compound  space group  theory  adsorption energy of whole NH3 in r2SCAN [eV]
InNi4Ho (010) surface  Cmmm  r2SCAN  -0.75